DFT results

PW6B95-D3(BJ)//ωB97X-D3(BJ) run on entrance-channel complex of the gas-phase Al(CH3)2Cl + Cl → Al(CH2)(CH3)Cl + HCl abstraction, doublet (remark: not checked against measurements) finished: H(298 K) − ΣH(free reactants, 298 K) = -190.6 kJ mol⁻¹
DD-r²SCAN run on monoclinic InGaZnO4 (indium gallium zinc oxide) (space group P2/m), Ag-on-Ga substitution (AgGa), with its cations ordered, net spin 0 μB at charge 0 and 1 μB at charge -1 (remark: such values missed their lab check) finished: vertical photoluminescence energy for electron capture at charge 0 = 1.17 eV, vertical electron photoionization energy of the defect in charge state -1 = 3.12 eV, E_em for hole capture at q = -1 (vertical, if radiative) = 0.96 eV, vertical valence-band-to-defect transition energy, initial charge 0 = 2.92 eV
r²SCAN+rVV10 run on C dangling bond on a top-layer C_Si antisite back-bonded to three C atoms near the polar-face SiO2/4H-SiC interface (model 4), 0.9 Å into the 4H-SiC from interface 1, the Si face, (0001), of 4H-SiC against SiO2, total charge 0, reaction: among the atoms of C• + NH3, a step that breaks Si-N and forms C-N (remark: one path at one site in one model; a more direct path may be much lower; not checked against measurements) finished: E_TS − E_IS = 0.62 eV
r²SCAN+rVV10 run on Si(100)-(2×1), with one F on each dimer atom, etch step (*Ge)(*Si)SiF2 + F2(g) → (*Si)SiF3 + *GeF (F2 breaking the Si-Ge back bond; once the site has reacted with 1 F2; Ge in place of one of the site's Si neighbours), 1.18 nm² cell (remark: a ligand bridges two atoms, which the equation doesn't show) finished: d(Si–F) of the new bond in the product = 1.62 Å, d(Ge–F) of the new bond in the product = 1.89 Å
ωB97X-D3(BJ) run on gaseous Mo(NtBu)2Me⁺, singlet, cation of: bis(tert-butylimido)(methyl)molybdenum finished: vibrational zero-point energy = 7.951 eV
CCSD(T)//PBE0-D3(BJ) run on the gas-phase reaction GaH2(vinyl) → GaH + C2H4 (remark: not checked against measurements) finished: reaction enthalpy at 298 K = 55.5 kJ mol⁻¹
binary-encounter-Bethe (BEB) theory on Hartree-Fock orbitals with an ωB97M-V threshold run on gaseous B(PH3), name: (phosphine)boron (remark: not checked against measurements; a ground state's spin is unsure) finished: total electron-impact ionization cross section at the peak = 7.56 Å², position of the maximum in the electron ionisation cross-section = 56 eV
scalar-relativistic MP2 run on isolated neutral He–W atom pair, lowest electronic state found, relative to the separate atoms (remark: not checked against measurements) finished: energy relative to the separated atoms at R = 0.1 Å = 9148.0 eV, energy relative to the separated atoms at R = 0.125 Å = 6256.5 eV, energy relative to the separated atoms at R = 0.15 Å = 4474.5 eV, energy relative to the separated atoms at R = 0.2 Å = 2480.2 eV, energy relative to the separated atoms at R = 0.25 Å = 1501.9 eV, energy relative to the separated atoms at R = 0.3 Å = 978.7 eV
transition-state theory on CCSD(T)//PBE0-D3(BJ) run on the gas-phase reaction B(NEtMe)3 → BH(NEtMe)2 + MeN=CHMe (remark: not checked against measurements) finished: log10 k_uni (s⁻¹) in the high-pressure limit at 200 °C = -18.1, log10 k_uni (s⁻¹) in the high-pressure limit at 300 °C = -12.4, log10 k_uni (s⁻¹) in the high-pressure limit at 400 °C = -8.5
ωB97M-V//ωB97X-D3(BJ) run on dissociation of gaseous ZrF(OH)3 into ZrF(OH)2 and OH (remark: not checked against measurements) finished: energy required to break the bond at T = 0 K = 5.44 eV
HSE06 (partly with r²SCAN force constants) + T-matrix and Boltzmann transport run on monoclinic gallia, Al-on-Ga substitution (AlGa), tetrahedral Ga site, neutral, 1e20 defects/cm³, 300 K, relaxation-time approximation (remark: the same calculation in r2SCAN missed its lab check) finished: phonon frequency at 50% cumulative lattice thermal conductivity = 2.2 THz, phonon mean free path at 50% cumulative thermal conductivity = 77 nm
r²SCAN+rVV10 run on amorphous SiOₓ with x = 1.5 (modelled as Si44O66), reaction Si-O + HF → Si-F + H-O of one molecule with one Si-O bond, at one 1.63 Å bond picked as typical, with the attacked Si bonded to 3 O and 1 Si, and the leaving O to 2 Si at an angle of 137° to the bond, in the product (remark: the glass is a bond-switching model) finished: distance of the departing oxygen atom from the attacked silicon atom = 2.61 Å, internuclear distance r between the attacked silicon and the fluorine of the attacking molecule = 1.62 Å, distance between the attacking molecule's fluorine and the transferring hydrogen = 3.18 Å, O(leaving)–H(transferred) distance = 0.98 Å
DFT-r2SCAN run on N substituting for O near the a-HfO2/a-In3GaZn2O8 interface, 6.4 Å into the amorphous In3GaZn2O8 from interface 1 (remark: one site in one model; a metastable level in HSE06; the glass itself may hold the carrier; includes a wider rearrangement of the stack; the same calculation in HSE06 missed its lab check) finished: defect level (+1/0) above E_V of a-In3GaZn2O8 = 0.35 eV
r²SCAN + T-matrix and Boltzmann transport run on wurtzite zinc monoxide (space group P63mc), Li interstitial (Li_i), charge +1, no free-carrier scattering, 1e20 defects/cm³, averaged over directions (remark: this method missed its lab check on dopants that give free carriers; the defect's scattering is probably a little low) finished: LTC at 300 K with the defect modelled as massless and altering only the interatomic force constants = 37.1 W m⁻¹ K⁻¹
DD-PBE0 run on an O vacancy in amorphous In-Zn oxide (In:Zn = 2:1), 168-atom sample no. 2 (remark: a learned potential made the glass; not checked against measurements) finished: (+2/0) charge transition level below the conduction band minimum, between the most stable site of each charge state = -0.43 eV
LAK on r²SCAN geometries run on amorphous phase of In-Ga-Zn-O with 1:1:4 cation stoichiometry, O atom (bonded to 1 Ga and 3 Zn; 2.81 Å from the defect) at interstitial H (charge -1; as H on metal; nearest metals Ga at 1.5 Å, Ga at 2.3 Å, Zn at 2.5 Å, Zn at 3.0 Å and Ga at 3.1 Å) (remark: such values missed their lab check; a learned potential made the glass; usually not the lowest form at this charge) finished: ¹⁷O NMR quadrupolar coupling parameter C_Q = -2.15 MHz